First-principles data

Compound  Symmetry  Functional  Theoretical minimum direct energy gap [eV]
cadmium hexafluorozirconate  P$\bar{3}$1c  mBJ  7.937